DFT results

Q: What does r²SCAN give for an O atom (bonded to 1 In, 1 Ga and 1 Zn; 2.88 Å from the defect) at an O vacancy holding two H (charge +2; as one H on metal and a hydroxyl; the missing O was bonded to 1 In and 2 Ga; nearest metals Ga at 1.7 Å, In at 2.2 Å, Ga at 2.5 Å, Zn at 3.0 Å and Ga at 3.5 Å) in a-InGaZnO4 at a low density of 5.53 g/cm³ (remark: such values missed their lab check; a learned potential made the glass)?
A: The C_Q (e²qQ/h) of ¹⁷O is -4.40 MHz and the ηQ is 0.69.